Computed values

At the LC-ωPBE-D3(BJ)/SMD//B3LYP-D4 level, Si-C bond breaking by HF in the water-solvated Si(OH)₃-CH₃ cluster model of a low-permittivity organosilicate (4 further explicit waters, etchant at 1 mol/L, a second alternative to the lowest path found, dissociative path) (remark: this method missed its lab check; rough, as a constrained structure stands in for a saddle) shows a Gibbs free energy of activation ΔG‡ at 25 °C for the greatest climb from the reactants or any previously reached minimum of 183.9 kJ/mol.